Computed values

Calculations on Co at the Mo position (Co(Mo)) in molybdenite (MoS2) [P63/mmc, hexagonal] (1/8 substitution) with r2SCAN+rVV10 yield a net spin moment of the cell of 3 μB and a largest spin moment on one atom of 1.826 μB.

With LDA, we obtain for K at the Ti position in alpha-PbO2-type TiO2 (site fraction 1/8) (remark: doubtful: the moment doesn't fit the electron count, so bands are partly filled on this k-mesh) a net spin moment of the cell of 1.762 μB and a largest spin moment on one atom of 0.579 μB.